* hexagonal WC(11-20) surface, 5.8 Å thick layer: GGA-PBE average nearest-neighbor distance 2.100 Å, extent of the slab's atomic coordinates along the surface normal 4.141 Å, minimum distance between any two atoms 2.043 Å
* TiSiN2O [Cc]: GGA-PBEsol cell volume per atom 14.1 Å³ per atom
* PdPtSbBi(11-20) surface [P3m1], 6.3 Å thick layer: GGA-PBEsol mean density of states in a window of roughly ±0.2 eV centred on EF 0.492 states/eV per atom
* α-CsSO2F(010) surface, 9.5 Å thick layer: GGA-PBEsol computed Eg^dir 4.047 eV